According to DFT-r2SCAN, β-Ga2O3 (C2/m) with Ce on 2.5% of the Ga sites (9.5×10²⁰ cm⁻³) (periodic array of neutral dopants, site beside 6 O, at the undoped r2SCAN lattice, site symmetry m) (remark: not checked against measurements) has a mean nearest-neighbor distance of Ce of 2.295 Å, a shortest nearest-neighbor distance of Ce of 2.203 Å, a longest nearest-neighbor distance of Ce of 2.389 Å, a displacement of Ce from the lattice site of 0.27 Å, a magnetic moment per dopant of 0.81 μB and a mean nearest-neighbor distance of the replaced atom in the undoped host of 1.998 Å.